Simulation summary

Formula  Symmetry  Case  Functional  Remark  Core-level Al 2p binding-energy shift (relative to the perfect crystal) [eV]
α-Al2O3  R-3c  Pd on Al's site, charge -3, atom: Al with 6 O at 1.85 to 1.97 Å, 3.3 Å from the defect  PBEsol ΔSCF on r²SCAN geometries  such values missed their lab check, which had only other elements  -1.57